Calculated properties

formula, case, method, remark, result
a-GeSe, "reaction Ge-Se + HF → Ge-F + H-Se of one molecule with one Ge-Se bond, single representative bond, d(Ge–Se) = 2.37 Å, ∠Ge–Se–Ge = 107°, attacked Ge bonded to 2 Se + 2 Ge, leaving Se to 2 Ge", transition-state theory on r2SCAN+rVV10, not checked against measurements; a learned potential made the glass; other bonds change too; no tunnelling or back reaction, "log10 of the prefactor in s⁻¹ (including the zero-point term, 900 °C) 12.7"
"a-SiOCN (11 at.% H, Si40O40N18C10H14 supercell)", "reaction Si-O + CH3OH → Si-OCH3 + H-O of one molecule with one Si-O bond, for one representative 1.6 Å Si–O bond, attacked Si coordinated by 3 O and 1 C, leaving O by 2 Si, Si–O–Si angle 120°", transition-state theory on r2SCAN+rVV10, "not checked against measurements; the glass is a bond-switching model; rough, as the saddle's unstable mode wasn't resolved; the attacked bond doesn't fully break; a higher saddle may lie on the way; no tunnelling or back reaction", "log10 of the prefactor in s⁻¹ (including the zero-point term, 25 °C) 11.2; log10 of the rate constant in s⁻¹ (once the molecule is beside the bond, 400 °C) -11.4; log10 of the rate per bond in s⁻¹ (in equilibrium with the gas at 1 bar, 400 °C) -13.4; log10 of the prefactor in s⁻¹ (including the zero-point term, 400 °C) 10.8; log10 of the rate constant in s⁻¹ (once the molecule is beside the bond, 900 °C) -2.1; log10 of the rate per bond in s⁻¹ (in equilibrium with the gas at 1 bar, 900 °C) -6.2"